Crystal	Space group	Theory	Result
ScSbSe3	R3m, No. 160	vdW-DF3-opt2	volume 25.2 Å³/atom
Ca2ZrO4	Pbca, No. 61	DFT-r2SCAN	crystallographic density D_x 4.01 g/cc; energy relative to competing phases 43 meV/atom; E_coh 6.48 eV atom⁻¹